DFT results

With DFT-LDA, we obtain for Ga on the Si site (GaSi) in orthorhombic Bi₂SiO₅ in Cmc2₁ (sublattice concentration 1/4) a net spin moment of the cell of 0.999 μB and a largest spin moment on one atom of 0.178 μB. With HSE06 hybrid DFT, we obtain for a neutral Pd-on-Bi antisite (PdBi) in intermetallic Pd₉AgBi₂ in P4/mmm (24-atom supercell, elemental reference states) (remark: doubtful: it includes the strain energy of another functional's geometry) a formation energy of 1.78 eV. With r2SCAN meta-GGA, we obtain for the (101̄0) surface plane of intermetallic ScAuIn in P6̄2m (11.0 Å thick film) a surface energy of 1.41 J/m². Calculations on Al₇P₄As₃ in P1 with HSE06 hybrid DFT yield a calculated widest gap near the Fermi level of 2.167 eV and a calculated gap between filled and empty levels of 2.167 eV.